{"compound": "trigonal Ge4Si3C", "space_group": "P3m1", "method": "PBE+rVV10L", "remark": "doubtful", "DOS near EF (about ±0.2 eV) [states/eV per atom]": 0.073}
{"compound": "trigonal Cd2AsCl", "space_group": "P3m1", "method": "PBEsol", "lattice parameter a [Å]": 4.433, "c [Å]": 6.757, "calculated density [g/cm³]": 4.840, "average nearest-neighbor distance ⟨dNN⟩ [Å]": 2.604, "separation of the closest pair of atoms [Å]": 2.537}
{"compound": "orthorhombic PtCoFe2(0 1 0) slab", "space_group": "Immm", "system": "film thickness 6.4 Å", "method": "EAM (force field)", "surface formation energy [J/m^2]": 2.33}
{"compound": "MgZn2CdO4", "space_group": "Pm", "method": "MACE-MPA-0 (machine-learned potential)", "modulus of rigidity (Hill average) [GPa]": 27.21, "Young's modulus (Voigt–Reuss–Hill average) [GPa]": 74.74, "max. Γ phonon freq. (computed cell) [cm-1]": 559.4, "mixing energy relative to MgZn3O4 and MgCd3O4 in the Amm2 structure [meV per atom]": 16.09, "Hill-averaged Poisson ratio": 0.373, "longitudinal wave velocity of the polycrystalline aggregate [km/s]": 5.249}